Formula	Space group	Case	experiment	Theory	Computed band gap [eV]
alpha-B	R-3m	-2.4% biaxial strain in the (10-10) plane	unstrained B (β-rhombohedral, R-3m): band gap 1.56 eV (intrinsic, approximate)	PW91	1.4
alpha-magnesium hydride	-	at 7.5 GPa	-	PBEsol	3.5